First-principles data

## monoclinic HfO2(-111) fluorinated to 18.3 F atoms/nm², N atom (bonded to 2 H and N, and to Hf of the surface; donating an H bond to F; one of 2 alike) of intact adsorbed N2H4, adsorbed at a surface density of 0.76 × 10¹⁴ per cm²
PBEsol ΔSCF on r2SCAN+rVV10 geometries results
remark: not checked against measurements; the surface is metastable, as it has a lower form; a bond of the surface opens
ΔBE(N 1s) vs. N bonded to 2 H and N in N2H4(g): 1.74 eV

## Si3N4/GaN stack with interfaces on the polar GaN faces, N atom (bonded to 2 Si at 1.67 to 1.74 Å and 1 Ga at 1.97 Å; 2.7 Å from the defect's centre; 1.2 Å into the amorphous Si3N4 from the interface at the Ga face (0001) of GaN) at an N vacancy (charge +1; 3.4 Å into the amorphous Si3N4 from the interface at the Ga face (0001) of GaN) in a stack
PBEsol ΔSCF on HSE06 geometries results
remark: atoms' shifts narrowly missed their lab check; one small model of the interface
defect-induced shift in the N 1s binding energy of the same atom: 0.84 eV
initial-state N 1s binding energy shift relative to the same atom in the defect-free structure: 0.98 eV
final-state component of the N 1s CLS vs. the same atom in the defect-free cell: -0.14 eV